{"formula": "tetragonal Ba2 Ir1 N1 Zn1", "sg": "P4/mmm", "xc": "PBEsol", "density of states within about 0.4 eV of the Fermi energy [states/eV per atom]": 0.507, "modulus of rigidity (Hill average) [GPa]": 30.93, "Hill-averaged Young's modulus [GPa]": 80.33, "elastic stiffness coefficient c11 [GPa]": 101.2, "elastic stiffness coefficient c12 [GPa]": 18.28, "elastic stiffness coefficient c13 [GPa]": 31.36}
{"formula": "tetragonal Al1 Ga4 Ir1", "sg": "I4/mcm", "xc": "PET-OMat-S (machine-learned potential)", "modulus of rigidity (Hill average) [GPa]": 43.35, "Hill-averaged Young's modulus [GPa]": 113.6, "elastic stiffness coefficient c11 [GPa]": 176.4, "elastic stiffness coefficient c12 [GPa]": 38.85, "elastic stiffness coefficient c13 [GPa]": 63.93, "elastic stiffness coefficient c33 [GPa]": 223.6}